Cs2TaI2Br4 (space group I4/mmm) by r2SCAN+rVV10 → first-neighbor distance r(Ta–Br) 2.57 angstrom, first-neighbor distance r(Ta–I) 2.81 angstrom, first-neighbor distance r(Cs–I) 3.89 angstrom
monoclinic HfTaNiSi2 (space group C2/m, #12) by DFT (r2SCAN) → first-neighbor distance r(Ni–Si) 2.23 angstrom, first-neighbor distance r(Ta–Si) 2.64 angstrom, first-neighbor distance r(Hf–Si) 2.65 angstrom
orthorhombic LaY2As3 (space group Immm, #71) by r2SCAN+rVV10 → first-neighbor distance r(Y–As) 2.91 angstrom, first-neighbor distance r(La–As) 2.98 angstrom
monoclinic ordered MoTe0.5Se1.5 (space group Pm, #6) by r2SCAN+rVV10 → first-neighbor distance r(Mo–Se) 2.49 angstrom, first-neighbor distance r(Mo–Te) 2.81 angstrom
monoclinic Cu(CO)(HSO4) (space group P2_1/c, #14) by r2SCAN+rVV10 → first-neighbor distance r(H–O) 1.00 angstrom, first-neighbor distance r(C–O) 1.14 angstrom, first-neighbor distance r(S–O) 1.46 angstrom, first-neighbor distance r(Cu–C) 1.76 angstrom
monoclinic In8Ga3 (space group C2/m, #12) by DFT (r2SCAN) → Ga–Ga nearest-neighbor distance 2.61 angstrom, first-neighbor distance r(In–Ga) 2.81 angstrom
monoclinic Ba3Al2As4 (space group C2/c, #15) by r2SCAN+rVV10 → first-neighbor distance r(Al–As) 2.49 angstrom, first-neighbor distance r(Ba–As) 3.23 angstrom
triclinic CdICl2 (space group P-1, #2) by r2SCAN+rVV10 → first-neighbor distance r(Cd–Cl) 2.58 angstrom, I–I nearest-neighbor distance 2.69 angstrom
orthorhombic Sr2Cr2F10·H2O (space group Cmce, #64) by r2SCAN+U → first-neighbor distance r(O–H) 0.98 angstrom, first-neighbor distance r(H–F) 1.64 angstrom, first-neighbor distance r(Cr–F) 1.89 angstrom, first-neighbor distance r(Sr–F) 2.46 angstrom
orthorhombic La2NiPaS5 (space group Cmc2_1, #36) by DFT (r2SCAN) → first-neighbor distance r(Ni–S) 2.22 angstrom, first-neighbor distance r(Pa–S) 2.62 angstrom, first-neighbor distance r(La–S) 2.88 angstrom
orthorhombic LiScVO4 (space group Imma, #74) by r2SCAN+U → first-neighbor distance r(V–O) 1.88 angstrom, first-neighbor distance r(Li–O) 1.98 angstrom, first-neighbor distance r(Sc–O) 2.07 angstrom
La3Cu4As4O2 (space group I4/mmm) by DFT (r2SCAN) → first-neighbor distance r(La–O) 2.38 angstrom, first-neighbor distance r(Cu–As) 2.42 angstrom, first-neighbor distance r(La–As) 3.18 angstrom
triclinic C14H13NO5 (space group P-1, #2) by r2SCAN+rVV10 → first-neighbor distance r(C–H) 1.08 angstrom, first-neighbor distance r(C–O) 1.21 angstrom, C–C nearest-neighbor distance 1.38 angstrom, first-neighbor distance r(C–N) 1.41 angstrom
orthorhombic Ni2PdNpO8 (space group Cmmm, #65) by r2SCAN+U → first-neighbor distance r(Pd–O) 1.95 angstrom, first-neighbor distance r(Ni–O) 1.96 angstrom, first-neighbor distance r(Np–O) 2.01 angstrom
monoclinic ordered CaSe0.25S0.75 (space group P2/c, #13) by DFT (r2SCAN) → first-neighbor distance r(Ca–S) 2.83 angstrom, first-neighbor distance r(Ca–Se) 2.91 angstrom
triclinic C12H12Cl4N2Pt (space group P-1, #2) by r2SCAN+rVV10 → first-neighbor distance r(N–H) 1.03 angstrom, first-neighbor distance r(H–C) 1.08 angstrom, C–C nearest-neighbor distance 1.35 angstrom, first-neighbor distance r(H–Cl) 2.29 angstrom, first-neighbor distance r(Pt–Cl) 2.31 angstrom